Calculated properties

| compound | symmetry | system | method | energy relative to the P3m1 order with 13% unlike pairs [meV/atom] |
|---|---|---|---|---|
| WSSe | P3m1 | P3m1 ordering, 33% unlike pairs | r2SCAN+D3(BJ) | -0.119 |